DFT results

PBE predicts that Rh on Rh(100), at 520 K and 0.05 ML/s has a terrace diffusion barrier of 0.912 eV and a step-descent barrier of 1.21 eV.
PBE predicts that Pd grown on Rh(100) at 410 K with a deposition rate of 0.2 ML/s has a terrace diffusion barrier of 0.725 eV and a step-descent barrier of 0.814 eV.
VASP (PBE) gives Pd on Pd(100), at 450 K and 0.02 ML/s a terrace diffusion barrier of 0.737 eV, a log₁₀ of the island number density in cm⁻² of 12.18, a seed-layer fraction not covered at 1 monolayers of 25.9 % and an atoms exchanged into the seed of 0.0 %.
VASP (PBE) gives Cu grown on Pd(100) at 320 K with a deposition rate of 0.001 ML/s a terrace diffusion barrier of 0.666 eV, a log₁₀ of the island number density in cm⁻² of 12.66, a seed-layer fraction not covered at 1 monolayers of 0.709 % and an atoms exchanged into the seed of 0.1 %.
VASP (PBE) predicts that Au deposited on strained Pd(100) (ε = +2%) at 330 K with a flux of 0.03 ML/s has a terrace diffusion barrier of 0.644 eV, a step-descent barrier of 0.518 eV, a log₁₀ of the island number density in cm⁻² of 12.73, a seed-layer fraction not covered at 1 monolayers of 3.32 % and an atoms exchanged into the seed of 0.2 %.
PBE gives the +2%-strained Cu(100) surface at 325 K under an incident Cu flux of 0.1 ML/s a terrace diffusion barrier of 0.589 eV and a step-descent barrier of 0.601 eV.